Computed values

| Compound | Symmetry | System | Functional | Remark | Result | expt. |
|---|---|---|---|---|---|---|
| orthorhombic FeCo₂Ir₂ZnGa₂ | Fmm2 | - | r2SCAN | - | ρ_calc 12.46 g cm⁻³; average nearest-neighbor distance ⟨d_NN⟩ 2.495 Å; lattice constant a 8.326 Å; length of lattice vector b 8.338 Å; lattice parameter c 11.72 Å | - |
| hexagonal Sc₆PtS₂ | P-62m | - | r2SCAN | - | ρ_calc 5.124 g cm⁻³; average nearest-neighbor distance ⟨d_NN⟩ 2.758 Å; lattice constant a 7.331 Å; lattice parameter c 3.682 Å; average nearest-neighbor distance at the 9-coordinate S site 2.842 Å | - |
| rhombohedral PdSnF₆ | R-3m | - | PBEsol | - | ρ_calc 5.468 g cm⁻³; average nearest-neighbor distance ⟨d_NN⟩ 2.010 Å; lattice constant a 7.191 Å; lattice parameter c 6.899 Å; average nearest-neighbor distance at the 12-coordinate Sn site 2.678 Å | - |
| trigonal Sr₂Al₂Te₅ | P-3m1 | - | r2SCAN+D3(BJ) | - | ρ_calc 4.578 g cm⁻³; average nearest-neighbor distance ⟨d_NN⟩ 2.802 Å; lattice constant a 4.412 Å; lattice parameter c 18.66 Å; average nearest-neighbor distance at the 6-coordinate Sr site 3.235 Å | - |
| monoclinic Lu₃Ru₂Zn₄ | C2/m | - | r2SCAN | - | ρ_calc 10.17 g cm⁻³; average nearest-neighbor distance ⟨d_NN⟩ 2.673 Å; lattice constant a 10.11 Å; length of lattice vector b 4.213 Å; lattice parameter c 8.614 Å; lattice angle β of the conventional cell 118.3 degrees | - |
| triclinic Ag₂HgSnS₂Se₂ | P1 | P1 configuration, 67% heteroatomic pairs | r2SCAN | - | ρ_calc 5.952 g cm⁻³; average nearest-neighbor distance ⟨d_NN⟩ 2.492 Å; lattice constant a 7.425 Å; length of lattice vector b 8.277 Å; lattice parameter c 11.11 Å | - |
| rhombohedral Rb₂InBiCl₆ | R3 | - | HSE06 | - | ρ_calc 3.231 g cm⁻³; average nearest-neighbor distance ⟨d_NN⟩ 2.882 Å; lattice constant a 7.920 Å; lattice parameter c 20.08 Å; average nearest-neighbor distance at the 6-coordinate Rb site 3.385 Å | - |
| CdTe | P-3m1 | - | rev-vdW-DF2 | doubtful | ρ_calc 5.905 g cm⁻³; lattice parameter c 7.280 Å | CdTe (F-43m): density 5.86 g/cm³ (300 K) |
| orthorhombic W₃CP | Cmcm | - | r2SCAN | - | ρ_calc 15.38 g cm⁻³; average nearest-neighbor distance ⟨d_NN⟩ 2.184 Å; lattice constant a 3.182 Å; length of lattice vector b 10.41 Å; lattice parameter c 7.752 Å; average nearest-neighbor distance at the 2-coordinate W site 2.145 Å | - |
| hexagonal TaW₂ | P6₃/mmc | - | r2SCAN | - | ρ_calc 17.54 g cm⁻³; average nearest-neighbor distance ⟨d_NN⟩ 2.742 Å; lattice constant a 5.278 Å; lattice parameter c 8.612 Å; average nearest-neighbor distance at the 16-coordinate Ta site 3.125 Å | - |
| BF2 | P42/mnm | - | r2SCAN+rVV10 | doubtful: two programs disagree under rev-vdW-DF2 | ρ_calc 2.440 g cm⁻³; average nearest-neighbor distance ⟨d_NN⟩ 1.357 Å; lattice constant a 5.207 Å; lattice parameter c 2.450 Å; minimum distance from B to any other atom 1.357 Å | BF2 (monoclinic, P21/c): density 1.92 g/cm³ (calculated from crystal structure) |
| C2P4O4Se3 | C2/c | - | r2SCAN+D3(BJ) | - | ρ_calc 2.963 g cm⁻³; average nearest-neighbor distance ⟨d_NN⟩ 1.716 Å; lattice constant a 14.58 Å; length of lattice vector b 9.629 Å; lattice parameter c 8.604 Å; lattice angle β of the conventional cell 123.6 degrees | - |